[PBEsol ΔSCF on r2SCAN+rVV10 geometries] OH-terminated amorphous SiO2 (4.1 OH nm⁻²), Al atom (in AlBr; bonded to Br, and to 3 O of the surface) of the adsorbed product of the step O-H* + O-AlBr2* → (O)2AlBr* + HBr (earlier: AlBr3 monomer binds at O-H and loses Br as HBr), surface concentration Γ = 0.69 nm⁻² (remark: not checked against measurements; one small patch, and a learned potential made the glass; the surface is metastable, as it has a lower form; the product may have lower forms): shift in Al 2p3/2 core ionisation energy relative to aluminum attached to 3 Br in AlBr3 gas = -1.38 eV
[HSE06 ΔSCF on r2SCAN+rVV10 geometries] OH-terminated m-HfO2(-111) (terminal OH: 2.3 nm⁻², bridging OH: 2.3 nm⁻²), Al atom (in C3H8AlO2; bonded to 2 O, and to 2 O of the surface) of the adsorbed product of the step O-AlMe(OiPr)* + H2O → O-Al(OH)(OiPr)* + CH4 (earlier: AlMe2(OiPr) monomer binds at O-H and loses Me as CH4), surface concentration Γ = 0.76 nm⁻² (remark: not checked against measurements; the product may have lower forms): Al 2p3/2 core-level binding energy shift ΔEB referenced to Al bonded to O and 2 C in the free Al(CH3)2(OiPr) molecule = -0.48 eV
[r2SCAN ΔSCF on r2SCAN+rVV10 geometries] hydroxylated α-Al2O3(0001), with 15.3 bridging OH per nm², Al atom (in C4H10AlO2; bonded to 2 O, and to 3 O of the surface) of the adsorbed product of the step O-AlMe(OiPr)* + H2O2 → O-Al(OMe)(OiPr)* + H2O (earlier: AlMe2(OiPr) monomer binds at O-H and loses Me as CH4), coverage 0.73 per nm² (remark: its lab check passed, but had no case like this; the product may have lower forms): aluminum 2p3/2 core-electron binding energy shift (ΔCEBE) from the same level in the substrate = 0.13 eV, Al 2p3/2 BE shift from the substrate line (initial-state part only) = -0.24 eV, Al 2p3/2 core-level shift from the substrate line (final-state part only) = 0.37 eV
[PBEsol ΔSCF on r2SCAN+rVV10 geometries] AlN(10-10) slab with each top Al terminated by a single NH2 and each top N by a single H, surface Al atom (bonded to 3 N, and to F of the adsorbate; 1.8 Å below the adsorbate-free surface's top heavy atom) beside reacted WF6 (split into F5H2NW (with NH2 from the slab, on N) and F (on Al)), surface concentration Γ = 1.08 nm⁻² (remark: its lab check passed, but had no case like this; other products may be lower): aluminum 2p3/2 core-electron binding energy shift (ΔCEBE) from the same level in the substrate = 0.31 eV
[PBEsol ΔSCF on r2SCAN+rVV10 geometries] NH2/NH-terminated β-Si3N4(10-10) with 4.5 NH2 nm⁻² and 4.5 NH nm⁻², Al atom (bonded to 2 C and Cl, and to N of the surface) of intact adsorbed AlMe2Cl, surface concentration Γ = 0.76 nm⁻² (remark: not checked against measurements): Al 2p3/2 core-level shift (CLS) referenced to Al coordinated by 2 C and Cl in the free AlMe2Cl molecule = -2.87 eV
[r2SCAN ΔSCF on r2SCAN+rVV10 geometries] bare Mo(110), Al atom (in C3H11AlN; bonded to 2 H and N, and to 3 Mo of the surface) of reacted AlH3(NMe3) (split into C3H11AlN (on Mo) and H (on Mo)), coverage 0.89 per nm² (remark: not checked against measurements; other products may be lower): core-level Al 2p3/2 binding-energy shift (relative to Al bonded to 3 H and N in gaseous AlH3(NMe3), after adding the adsorbate-free surface's work function) = -0.90 eV, initial-state part of the Al 2p3/2 shift (relative to Al bonded to 3 H and N in gaseous AlH3(NMe3), after adding the adsorbate-free surface's work function) = 2.31 eV, final-state (screening) part of the Al 2p3/2 shift (relative to Al bonded to 3 H and N in gaseous AlH3(NMe3), after adding the adsorbate-free surface's work function) = -3.21 eV
[r2SCAN ΔSCF on r2SCAN+rVV10 geometries] 0.5 ML O(3-fold hollow)/W(110)-(2×1), Al atom (in C2H6Al; bonded to 2 C, and to 2 O of the surface) of the adsorbed product of the step AlMe3 → AlMe2* + Me*, surface concentration Γ = 0.88 nm⁻² (remark: not checked against measurements; the product may have lower forms): core-level Al 2p3/2 binding-energy shift (relative to Al bonded to 3 C in gaseous AlMe3, after adding the adsorbate-free surface's work function) = -0.89 eV, initial-state part of the Al 2p3/2 shift (relative to Al bonded to 3 C in gaseous AlMe3, after adding the adsorbate-free surface's work function) = 1.02 eV, final-state (screening) part of the Al 2p3/2 shift (relative to Al bonded to 3 C in gaseous AlMe3, after adding the adsorbate-free surface's work function) = -1.91 eV
[PBEsol ΔSCF on r2SCAN+rVV10 geometries] bare Cu(111) surface, Al atom (in C2H6Al; bonded to 2 C, and to 3 Cu of the surface) of the adsorbed product of the step AlHMe2 → AlMe2* + H*, surface concentration Γ = 1.14 nm⁻² (remark: not checked against measurements; the product may have lower forms): core-level Al 2p3/2 binding-energy shift (relative to Al bonded to H and 2 C in gaseous AlHMe2, after adding the adsorbate-free surface's work function) = -2.35 eV